Simulation summary

## La2Ti2O5Se2 (space group C2/m), free carriers (electrons)
HSE06 + spin-orbit coupling results
maximum power factor per unit relaxation time (PF/τ) at 600 K: 16 ×10¹⁰ W/(m K² s)

## rubidium gold fluoride (Rb2AuF4) (space group P4/mmm)
DFT-r2SCAN results
electric field gradient asymmetry η at the rubidium nucleus: 0.28
main component Vzz of the EFG tensor at Au: 22.7 ×10²¹ V/m²
electric field gradient asymmetry η at the gold nucleus: 0.00

## yttrium cobalt copper germanide (YCoCuGe2) (space group I-4m2)
r²SCAN + spin-orbit coupling results
μ_orb of Y (spins ∥ c): 0.003 Bohr magnetons
Y orbital magnetic moment (spin quantization axis along a): 0.008 Bohr magnetons

## Hf3GeO8 (space group I-42m), V on Hf's site, site 4d at 0 0.5 0.25
r²SCAN with HSE06 band edges results
(2-/3-) level relative to the valence band maximum: 5.87 eV
(2-/3-) level's depth below the conduction band minimum: 0.51 eV